compound; symmetry; system; functional; remark; result; experiment
monoclinic IrPd4Sb5; C2/c; (132)-oriented surface; DFT (r2SCAN); -; surface energy per unit area 0.80 J m⁻²; -
tetragonal Al2O6SrTh; I-42m; -; DFT (r2SCAN); -; cell volume per atom 10.7 A^3/atom; -
monoclinic InN32ReSr23W7; Cm; -; r2SCANh; -; theoretical band-gap energy 2.44 eV; -
cubic Hf3MgO; Pm-3m; (111)-oriented surface; r2SCAN+rVV10; -; work function 4.29 eV; -
tetragonal BaMgSi; P4/nmm; neutral vacant magnesium site (Va(Mg)), under magnesium-rich conditions; DFT (r2SCAN); -; E_f 2.06 eV; -
trigonal In3SbSe3; P3m1; (11-20)-oriented surface; r2SCAN+rVV10; -; surface energy per unit area 0.76 J m⁻²; -
MgZn4Al6TiO16; R-3m; -; DFT (r2SCAN); -; magnetic moment per atom 0.00 μ_B/atom; -
orthorhombic samarium dioxymonocarbonate; Cmcm; -; DFT (r2SCAN); -; "G-modulus 61 GPa; Young's modulus 159 GPa"; -
cubic BaBiKO6Zr; F-43m; -; DFT (PBEsol); -; theoretical minimum direct band gap 1.40 eV; -
orthorhombic H4HgRb2; Fddd; -; DFT (r2SCAN); -; "density 4.06 g/cm^3; atomization energy per atom 1.75 eV atom⁻¹"; -
CuAu-ordered AISe; -; -; hybrid DFT (HSE06); -; theoretical band-gap energy 0.73 eV; AgInSe2 (chalcopyrite, I-42d): band gap 1.24 eV
tetragonal K2Se4Zn3; P-4m2; -; r2SCAN+rVV10; -; cell volume per atom 24.6 A^3/atom; -
orthorhombic SSeSi6Ti4; Amm2; -; DFT (r2SCAN); -; magnetic moment per atom 0.00 μ_B/atom; -
orthorhombic Cl6GaTl; P21212; -; hybrid DFT (HSE06); -; theoretical band-gap energy 2.10 eV; -
YAl2Si2; P-3m1; (01-12) surface; DFT (r2SCAN); -; surface energy per unit area 0.88 J m⁻²; -
trigonal CrFe2; P-3m1; (21-31)-oriented surface; DFT (r2SCAN); -; surface energy per unit area 2.45 J m⁻²; -
rhombohedral BiLi3Sr2; R-3m; -; r2SCAN+rVV10; -; E_f -0.36 eV atom⁻¹; -
monoclinic Hf2O9RbY3; P21/m; -; r2SCAN+rVV10; -; E_f -3.65 eV atom⁻¹; -
tetragonal Cu4NaO5; I4/m; NSP calculation; DFT (r2SCAN); -; cell volume per atom 10.2 A^3/atom; -
rhombohedral silver tantalate; R-3c; -; DFT (r2SCAN); -; B0 182 GPa; -
Y2MgSiO6; P21/c; -; r2SCAN0; -; cell volume per atom 10.2 A^3/atom; -
monoclinic CrIn36Mg3N40; Pm; -; DFT (r2SCAN); -; cell volume per atom 15.4 A^3/atom; -
MoO3; Pnma; -; r2SCAN+U; -; E_f -1.85 eV atom⁻¹; MoO3 (orthorhombic MoO3 type, Pnma): formation enthalpy -180.3 kcal/mol (298 K)
orthorhombic CoFe2Pb; Cmcm; -; DFT (r2SCAN); -; "density 10.25 g/cm^3; energy relative to the most stable decomposition products 376 meV/atom; atomization energy per atom 3.97 eV atom⁻¹; Fermi-level density of states 0.38 per eV per atom"; -
orthorhombic Ge3IrNi; Pnma; (011)-oriented surface; DFT (r2SCAN); on (011), S next to Ge, H to Ir; E_ads(dissociated H2S, adjacent fragments, r2SCAN) -0.94 eV; -
monoclinic Ba3Cd4O7; C2/m; (31-1)-oriented surface; DFT (r2SCAN); -; surface energy per unit area 0.75 J m⁻²; -
trigonal dialuminum trisulfide; P-3m1; -; vdW-DF3-opt2; -; E_f -1.13 eV atom⁻¹; Al2S3 (P61): formation enthalpy -724 kJ/mol (single crystal, 298 K)
monoclinic CsCu2PaSe4; C2/m; -; DFT (r2SCAN); -; cell volume per atom 28.7 A^3/atom; -
rhombohedral Al3Ni4Si5; R3m; (11-20)-oriented surface, NSP calculation; DFT (r2SCAN); -; work function 4.83 eV; -
AgCd2GaTe4; I-42m; -; hybrid DFT (HSE06); -; theoretical band-gap energy 1.41 eV; -
cubic CsO3Pa; Pm-3m; -; r2SCAN+rVV10; -; "G-modulus 74 GPa; Young's modulus 191 GPa"; -
trigonal CoFe2; P-3m1; (10-12)-oriented surface; DFT (r2SCAN); -; surface energy per unit area 2.81 J m⁻²; -